DFT results

Ni at the coincidence interface of Mo(110) with bcc Ta(110), most stable site, one solute atom per 0.63 nm², matched at 9:8 surface cells, rotated by 19.5°, Ta strained by 1.1% and 1.1% / r²SCAN (remark: an idealized interface, with no sites tried inside the Ta; an atom of the conductor has entered the other material) / r_min(Ni–Mo) measured from the solute: 2.48 Å / r_min(Ni–Ta) measured from the solute: 2.58 Å / net Bader charge of the Ni solute: -1.03 e / Hirshfeld magnetic moment of the Ni solute: 0.00 μ_B / Ni solute Voronoi volume: 14.6 Å³